Calculated properties

1. Cs4Cu3Cd5Sb15 in R3, rhombohedral: r2SCAN+rVV10 static dielectric constant 18
2. ScC2N3Te in Pmma, orthorhombic: r2SCAN+rVV10 static dielectric constant 7